Simulation summary

Formula	Symmetry	Case	Theory	Remark	Result
Hf$_3$GeO$_8$	I$\bar{4}$2m	-	Miller's rule for second-harmonic generation (r²SCAN's χ⁽²⁾, scaled to HSE06's gap)	-	phase-matched effective d at 1064 nm in the best direction 1.45 pm/V
InAsS$_4$	I$\bar{4}$	-	HSEsol	-	formation energy -0.28 eV per atom
MnOs	Pm-3m	(210) surface	DFT (r2SCAN)	-	surface energy 2.99 J/m²
Li2HfO3	C2/c	-	DFT (r2SCAN)	-	net magnetic moment 0.00 μB per atom
WSbAsO6	Amm2	-	Meep, on r²SCAN with the gap of HSE06	-	wire grid's extinction ratio at 248 nm 10.0 dB; wire grid's transmittance at 248 nm 69 %
Hg$_2$SnSe$_4$	I$\bar{4}$	-	Boltzmann equation in r²SCAN+rVV10	-	share of the lattice thermal conductivity that is tunnelling between modes at 300 K by the Boltzmann equation in r2SCAN 7.41 %; ratio of the best direction's lattice thermal conductivity to the worst's at 300 K by the Boltzmann equation in r2SCAN 1.40; lattice thermal conductivity in its worst direction at 300 K by the Boltzmann equation in r2SCAN 0.77 W/(m K); mean width of the phonons, as a share of their frequency, at 300 K by the Boltzmann equation in r2SCAN 4.31 %; mean lattice thermal conductivity at 300 K by the Boltzmann equation in r2SCAN 0.97 W/(m K); mean lattice thermal conductivity in r2SCAN with dispersion forces at 300 K in grains of 20 nm 0.428 W/(m K)
LuNb$_2$B$_4$	Immm	-	DFT (r2SCAN)	-	theoretical band gap 0.00 eV
Ba$_3$ZnO$_4$	R$\bar{3}$c	-	hybrid DFT (HSE06)	-	net magnetic moment 0.00 μB per atom
Sr2YNbO6	P21/c	-	DFT (r2SCAN)	-	electronic permittivity by r2SCAN 4.23
BiSbSeBr	R-3m	-	hybrid DFT (HSE06)	-	theoretical least direct gap 0.53 eV
Ba$_4$Mo$_3$O$_{10}$	I4/mmm	-	r²SCAN+U	-	density 6.67 g/cm³; energy above competing phases 11 meV/atom
La$_3$GaTe$_2$	C2/m	temperature: 300	DFT (r2SCAN)	without scattering by electrons; metallic, and in good metals electrons carry most of the heat; the lattice part leaves out scattering by electrons, so may be too high	lattice thermal conductivity in its best direction at 300 K by the Boltzmann equation in r2SCAN 10.45 W/(m K); mean lattice thermal conductivity with one isotope of each element at 300 K by the Boltzmann equation in r2SCAN 9.82 W/(m K); lattice thermal conductivity along a at 300 K by the Boltzmann equation in r2SCAN 10.31 W/(m K); lattice thermal conductivity along b at 300 K by the Boltzmann equation in r2SCAN 8.97 W/(m K); lattice thermal conductivity along c at 300 K by the Boltzmann equation in r2SCAN 9.95 W/(m K)